First-principles data

DFT-HSE06 predicts that O interstitial near the amorphous HfO2/amorphous In3GaZn2O8 interface (site 1.4 Å deep on the a-HfO2 side of interface 2, coordination 2 Hf + 1 O for q = 0, 2 Hf + 1 Zn for q = -2) (remark: one site in one model; one charge is only metastable; the defect moves or rebonds away from this site; not converged with the cell's size; this method missed its lab check) has a trap energy ET − EV for the 0/-1 transition, with respect to the a-In3GaZn2O8 valence band of 2.72 eV, a thermodynamic transition level (0/-1), energy below the conduction band minimum of amorphous In3GaZn2O8 of -0.46 eV, a trap energy ET − EV for the 0/-1 transition, with respect to the a-HfO2 valence band of 2.67 eV and a thermodynamic transition level (0/-1), energy below the conduction band minimum of amorphous HfO2 of 2.89 eV.
HISS predicts that O interstitial near the amorphous Al2O3/amorphous In3GaZn2O8 interface (distance to interface 2 = 5.0 Å, in a-Al2O3, local coordination 2 Al + 1 O at q = 0, 3 Al at q = -2) (remark: one site in one model; a metastable level in HSE06; its depth differs with its charge; the same calculation in HSE06 missed its lab check) has a trap energy ET − EV for the 0/-1 transition, with respect to the a-In3GaZn2O8 valence band of 2.91 eV and a trap energy ET − EV for the -1/-2 transition, with respect to the a-In3GaZn2O8 valence band of 1.26 eV.